Computed values

| crystal | case | functional | remark | momentum-transfer cross section (at 100 eV) [Å²] | momentum-transfer cross section (at 300 eV) [Å²] | momentum-transfer cross section (at 1000 eV) [Å²] | momentum-transfer cross section (at 3000 eV) [Å²] |
|---|---|---|---|---|---|---|---|
| Cd + Tl system (two neutral atoms in free space) | lowest electronic state found, classical scattering by the repulsive part of the potential, by centre-of-mass energy | scalar-relativistic PBE0 | not checked against measurements | 5.87 | 3.85 | 2.21 | 1.24 |
| He + Se system (two neutral atoms in free space) | lowest electronic state found, classical scattering by the repulsive part of the potential, by centre-of-mass energy | scalar-relativistic Hartree-Fock | not checked against measurements | 1.38 | 0.682 | 0.253 | 0.0912 |
| an isolated pair of neutral Sn and Bi atoms | lowest electronic state found, classical scattering by the repulsive part of the potential, by centre-of-mass energy | scalar-relativistic ωB97M-V | not checked against measurements | 5.99 | 3.98 | 2.33 | 1.30 |
| Ar + In system (two neutral atoms in free space) | lowest electronic state found, classical scattering by the repulsive part of the potential, by centre-of-mass energy | scalar-relativistic ωB97M-V | not checked against measurements | 4.44 | 2.59 | 1.36 | 0.666 |
| an isolated pair of neutral Co and Hf atoms | lowest electronic state found, classical scattering by the repulsive part of the potential, by centre-of-mass energy | scalar-relativistic LDA | not checked against measurements | 3.77 | 2.55 | 1.52 | 0.850 |
| Si + Ca system (two neutral atoms in free space) | lowest electronic state found, classical scattering by the repulsive part of the potential, by centre-of-mass energy | scalar-relativistic ωB97M-V | not checked against measurements | 3.35 | 1.85 | 0.792 | 0.344 |
| P + As system (two neutral atoms in free space) | lowest electronic state found, classical scattering by the repulsive part of the potential, by centre-of-mass energy | scalar-relativistic MP2 | not checked against measurements | 3.41 | 1.96 | 1.00 | 0.468 |
| Kr + Nb system (two neutral atoms in free space) | lowest electronic state found, classical scattering by the repulsive part of the potential, by centre-of-mass energy | scalar-relativistic CCSD(T) | not checked against measurements | 4.99 | 3.06 | 1.60 | 0.835 |
| He + Xe system (two neutral atoms in free space) | lowest electronic state found, classical scattering by the repulsive part of the potential, by centre-of-mass energy | scalar-relativistic CCSD(T) | the same calculation in r2SCAN missed its lab check on noble gases' repulsion below 80 eV | 2.05 | 1.00 | 0.388 | 0.144 |
| Rb + Sr system (two neutral atoms in free space) | lowest electronic state found, classical scattering by the repulsive part of the potential, by centre-of-mass energy | scalar-relativistic Hartree-Fock | not checked against measurements | 5.52 | 3.17 | 1.58 | 0.824 |
| As + Ru system (two neutral atoms in free space) | lowest electronic state found, classical scattering by the repulsive part of the potential, by centre-of-mass energy | scalar-relativistic r2SCAN | not checked against measurements | 4.38 | 2.82 | 1.52 | 0.816 |
| an isolated pair of neutral Y and Rh atoms | lowest electronic state found, classical scattering by the repulsive part of the potential, by centre-of-mass energy | scalar-relativistic MP2 | not checked against measurements; less sure, as one determinant describes the pair poorly; far from CCSD(T), as second order isn't enough | 4.42 | 2.99 | 1.74 | 0.916 |
| Ar + Au system (two neutral atoms in free space) | lowest electronic state found, classical scattering by the repulsive part of the potential, by centre-of-mass energy | scalar-relativistic Hartree-Fock | not checked against measurements | 4.42 | 2.73 | 1.50 | 0.773 |
| Zn + Ge system (two neutral atoms in free space) | lowest electronic state found, classical scattering by the repulsive part of the potential, by centre-of-mass energy | scalar-relativistic r2SCAN | not checked against measurements | 3.64 | 2.33 | 1.27 | 0.646 |
| an isolated pair of neutral Rh and Cd atoms | lowest electronic state found, classical scattering by the repulsive part of the potential, by centre-of-mass energy | scalar-relativistic LDA | not checked against measurements | 5.08 | 3.27 | 1.85 | 1.02 |
| an isolated pair of neutral Mg and Ar atoms | lowest electronic state found, classical scattering by the repulsive part of the potential, by centre-of-mass energy | scalar-relativistic Hartree-Fock | not checked against measurements | 3.15 | 1.58 | 0.709 | 0.288 |